Formula & Space group & System & Functional & Result \\
\hline
Lu2Cr3O12 & P1 & - & r²SCAN+U & density 3.93 g/cm3; signed distance to the hull of all other phases (positive above) 11 meV per atom \\
Tl6Cr2O7 & No. 174 & - & r²SCAN & density 7.84 g/cm3; signed distance to the hull of all other phases (positive above) 150 meV per atom; E_coh per atom 3.80 eV/atom; DOS at the Fermi level 0.21 per eV per atom \\
Gd2UO5 & No. 166 & - & r²SCAN & density 9.38 g/cm3; E_coh per atom 7.13 eV/atom \\
LiV2H4 & C2/m & no spin & r²SCAN & density 3.68 g/cm3; E_coh per atom 3.08 eV/atom; DOS at the Fermi level 0.42 per eV per atom \\
CeIrAl & No. 62 & - & r²SCAN & density 10.10 g/cm3; signed distance to the hull of all other phases (positive above) -69 meV per atom; E_coh per atom 5.83 eV/atom; DOS at the Fermi level 0.97 per eV per atom \\
LiYbSb & F-43m & - & r²SCAN & density 6.98 g/cm3; signed distance to the hull of all other phases (positive above) 186 meV per atom; E_coh per atom 2.92 eV/atom; DOS at the Fermi level 0.14 per eV per atom \\
Lu3Zr3B2S4 & No. 164 & no spin & GGA-PBE & density 7.39 g/cm3; E_coh per atom 6.03 eV/atom; DOS at the Fermi level 0.42 per eV per atom \\
MnTcO3 & No. 62 & - & r²SCAN+U & density 6.21 g/cm3 \\